Simulation summary

r2SCAN+rVV10 run on GdPtSb (F-43m) finished: calculated smallest direct band-gap energy Eg,dir = 0.48 eV
r2SCAN+U run on AcFeO3 (R-3c, rhombohedral) finished: calculated smallest direct band-gap energy Eg,dir = 2.81 eV